DFT results

Task: estimate the HSE06-D3(BJ)//r2SCAN+rVV10 result for the reaction O-H* + SiMe(OMe)3 + H2O → O-SiMe(OMe)2* + MeOH + H2O (first ligand exchange) on hydroxylated α-cristobalite SiO$_2$(101) (single silanols, 4.9 OH/nm²) (slab area 1.63 nm² per cell).
Answer: lowest unoccupied level of the slab (after the step, with any gaseous product gone, relative to vacuum) -1.16 eV